Ru(0001) surface step CH3CH2OH(a) → CH3CHOH(a) + H(a) (1.9 MeCp/nm² preadsorbed), periodic surface cell of 1.59 square nanometres by r2SCAN+rVV10//rev-vdW-DF2 (remark: the same calculation in rev-vdW-DF2 missed its lab check on clean surfaces' barriers; any barrier to entering the layer is left out) => transition-state energy referenced to the vapour-phase reactant 0.03 eV
bond cleavage in HCOOH* yielding CHOH* and O* on the (110) facet of Mo after preadsorption of 2.3 C5H4Et per nm², periodic surface cell of 1.75 square nanometres by rev-vdW-DF2 (remark: this method missed its lab check on clean surfaces' barriers; any barrier to entering the layer is left out) => transition-state energy referenced to the vapour-phase reactant -0.85 eV